r2SCAN predicts that CaAg6Al6 (Immm, no. 71) has a bulk modulus B of 90 GPa. r2SCAN predicts that LaZrSbO6 (P-31c, no. 163) has a bulk modulus B of 137 GPa. r²SCAN+rVV10 gives SrYAgTe2Se (Cmcm, no. 63) a bulk modulus B of 47 GPa. r2SCAN gives Sc4TaRu5 (P4/mmm, no. 123) a bulk modulus B of 173 GPa.